Calculated properties

- S₂Sc₃Se₂ [C2/m]: DFT (r2SCAN) net moment 0.00 μB/atom
- Al₃Fe₄Ti₂ [R3̄m]: DFT-PBEsol (remark: the magnetic order is undecided) net moment 0.36 μB/atom
- MnPt₂Ti [P4/mmm]: DFT (r2SCAN) net moment 0.17 μB/atom
- Al₈CoHf₂ [P4/mmm]: DFT (r2SCAN) net moment 0.00 μB/atom
- AsInTe₃ [P2₁/m]: r2SCANh net moment 0.00 μB/atom
- SrHgSn [P63mc]: r2SCAN+rVV10 net moment 0.00 μB/atom
- Fe₃Pd₈ [C2/m]: DFT (r2SCAN) net moment 1.11 μB/atom
- I₈In₂Sr [C2]: r2SCAN+rVV10 net moment 0.00 μB/atom
- Ni₂O₄Ti [Fd3̄m]: r2SCAN+U net moment 0.57 μB/atom
- Ruddlesden–Popper Ba₃O₇Zr₂: hybrid DFT (HSE06) net moment 0.00 μB/atom
- FeRu₂Si [R3̄m]: DFT (r2SCAN) net moment 0.00 μB/atom
- Cu₄Sn₄Tb₃ [Immm]: r2SCAN+rVV10 (remark: 4f moments left out) net moment 0.00 μB/atom
- Co₁₆Ge₇Nb₆ [Fm3̄m]: DFT (r2SCAN) net moment 0.00 μB/atom
- anti-Ruddlesden-Popper OSb₂Sr₄: r2SCAN+rVV10 net moment 0.00 μB/atom
- F₃Sb [Ama2]: r2SCAN+rVV10 net moment 0.00 μB/atom
- CaGe₃Rh₆Sb [P6̄m2]: DFT (r2SCAN) net moment 0.00 μB/atom
- Zr6Co16Ge7 [Fm-3m]: DFT (r2SCAN) net moment 0.00 μB/atom
- (C₅H₉N₂)(HF₂) [P2₁/m]: r2SCAN+rVV10 net moment 0.00 μB/atom
- CrMoTe₄ [P6̄m2]: r2SCAN+rVV10 net moment 0.00 μB/atom
- Ba2NbVO6 [I4/mmm]: DFT (r2SCAN) net moment 0.00 μB/atom
- CeHf₇O₁₆ [P1]: DFT (r2SCAN) net moment 0.00 μB/atom
- MnNi₈Sc₃ [R3m]: DFT (r2SCAN) net moment 0.45 μB/atom
- ClNdOs [P3̄m1]: vdW-DF-cx (remark: 4f moments left out) net moment 0.00 μB/atom
- kappa-AlCCo₃ [Pm3̄m]: DFT (r2SCAN) net moment 0.57 μB/atom
- CuN₂NiSr₂ [P2₁/m]: DFT (r2SCAN) net moment 0.00 μB/atom
- Mn6Co5Ge [Cmmm]: DFT (r2SCAN) net moment 2.21 μB/atom
- NaInO [Cmcm]: DFT (r2SCAN) net moment 0.00 μB/atom
- LiSbTeO6 [P-31c]: DFT (r2SCAN) net moment 0.00 μB/atom
- Fe₈Ga₄Sc [I4/mmm]: DFT (r2SCAN) net moment 1.49 μB/atom
- spinel GeNi₂O₄: r2SCAN+U net moment 0.00 μB/atom
- H₁₁N₂O₈PS [Pc]: r2SCAN+rVV10 net moment 0.00 μB/atom
- BO₆V₃ [Pnma]: r2SCAN+U+rVV10 (remark: the magnetic order is undecided) net moment 0.60 μB/atom